MgCdSeS in R3m
functional: r²SCAN+rVV10
rms displacement along one axis at 298 K (Mg): 0.124 Å
rms displacement along one axis at 298 K (Cd): 0.143 Å
rms displacement along one axis at 298 K (Se): 0.127 Å
rms displacement along one axis at 298 K (S): 0.117 Å

x-dicalcium silicate
functional: DFT-r2SCAN
rms displacement along one axis at 298 K (Ca): 0.100 Å
rms displacement along one axis at 298 K (Si): 0.081 Å
rms displacement along one axis at 298 K (O): 0.108 Å

lanthanum borate in Pnma
functional: DFT-r2SCAN
rms displacement along one axis at 298 K (La): 0.071 Å
rms displacement along one axis at 298 K (B): 0.076 Å
rms displacement along one axis at 298 K (O): 0.091 Å

TlHgAsS3 in Cmce
functional: r²SCAN+rVV10
rms displacement along one axis at 298 K (Tl): 0.174 Å
rms displacement along one axis at 298 K (Hg): 0.175 Å
rms displacement along one axis at 298 K (As): 0.134 Å
rms displacement along one axis at 298 K (S): 0.140 Å

Ba4PtO6 in R-3c
functional: DFT-r2SCAN
rms displacement along one axis at 298 K (Ba): 0.090 Å
rms displacement along one axis at 298 K (Pt): 0.065 Å
rms displacement along one axis at 298 K (O): 0.093 Å

SrCu2Ge2 in I4/mmm
functional: DFT-r2SCAN
rms displacement along one axis at 298 K (Sr): 0.083 Å
rms displacement along one axis at 298 K (Cu): 0.108 Å
rms displacement along one axis at 298 K (Ge): 0.090 Å

Ge4Zr5 in P41212
functional: DFT-r2SCAN
rms displacement along one axis at 298 K (Zr): 0.067 Å
rms displacement along one axis at 298 K (Ge): 0.071 Å

GeMnO4 in Cmmm
functional: r²SCAN+U
rms displacement along one axis at 298 K (Mn): 0.047 Å
rms displacement along one axis at 298 K (Ge): 0.050 Å
rms displacement along one axis at 298 K (O): 0.063 Å